Q: What does HSE06+BSE give for NaHSe in Cc?
A: The ground-state direct-exciton binding energy is 0.906 eV, the lowest optically allowed excitonic transition energy is 2.829 eV and the real part of the complex refractive index at 589 nm with excitonic effects is 1.986.